crystal, symmetry, method, result
BaCa8, "I4/mmm, tetragonal", DFT-r2SCAN, average Bader volume of Ba 43.0 Å^3; average Bader volume of Ca 43.5 Å^3
Rh2MnSi, "P4/mmm, tetragonal", DFT-r2SCAN, average Bader volume of Rh 16.0 Å^3; average Bader volume of Mn 9.5 Å^3; average Bader volume of Si 11.5 Å^3
SrPb3Se4, "I4/mmm, tetragonal", r2SCAN+rVV10, average Bader volume of Sr 19.3 Å^3; average Bader volume of Pb 25.9 Å^3; average Bader volume of Se 34.4 Å^3
Nb5Ir4Au, "P4/mmm, tetragonal", DFT-r2SCAN, average Bader volume of Nb 13.1 Å^3; average Bader volume of Ir 18.9 Å^3; average Bader volume of Au 20.4 Å^3